Computed values

We ran r2SCAN ΔSCF on HSE06 geometries on an N atom (bonded to 2 Si at 1.66 to 1.70 Å and 1 As at 2.04 Å; bonded to the added As; 1.8 Å into the amorphous Si3N4 from the interface) at a Si dangling bond (backed by two N and one O) with As in place of the Si (charge 0; 0.4 Å into the amorphous Si3N4 from the interface) in a stack of SiO2 on Si3N4 (remark: atoms' shifts narrowly missed their lab check; one small model of the interface) and found that its N 1s core-electron binding energy shift (ΔCEBE), zeroed at the interior average of the amorphous Si3N4 film without the defect is -0.14 eV. We ran PBEsol ΔSCF on r2SCAN+rVV10 geometries on an N atom (in C2H6N; bonded to 2 C, and to Ir of the surface) of the adsorbed product of the step Ta(NMe2)5 → Ta(NMe2)4* + NMe2* on bare Ir(111) (coverage 0.98 per nm²) (remark: not checked against measurements; the product may have lower forms) and found that its core-level N 1s binding-energy shift (relative to N bonded to 2 C and Ta in gaseous Ta(NMe2)5, a mean over 5 such atoms, after adding the adsorbate-free surface's work function) is 0.35 eV. When an N atom (in C12H33HfN4; bonded to 2 C and Hf; one of 2 alike) of reacted Hf(NEtMe)4 (turned into C12H33HfN4 (with H from the slab, on Hf and O)) on hydroxylated monoclinic HfO2(-111) slab carrying 2.3 terminal OH groups, 2.3 bridging OH groups and 2.3 H2O molecules per square nanometer of surface (adsorption density 0.76 nm⁻²) is calculated with PBEsol ΔSCF on r2SCAN+rVV10 geometries (remark: not checked against measurements; other products may be lower), the binding-energy offset of the N 1s photoemission line from that of N bonded to one Hf and 2 C in Hf(NMeEt)4 gas is -0.47 eV. We ran r2SCAN ΔSCF on HSE06 geometries on an N atom (bonded to 1 H at 1.02 Å and 2 Si at 1.75 to 1.89 Å; 3.5 Å from the defect's centre; 1.9 Å into the amorphous Si3N4 from the interface at the N face (000-1) of GaN) at an N vacancy (charge -1; 5.3 Å into the amorphous Si3N4 from the interface at the N face (000-1) of GaN) in a stack of Si3N4 on the polar faces of GaN (remark: atoms' shifts narrowly missed their lab check; one small model of the interface; includes this model's interface dipole) and found that its N 1s CLS vs. the mean BE in the defect-free GaN interior is -0.13 eV.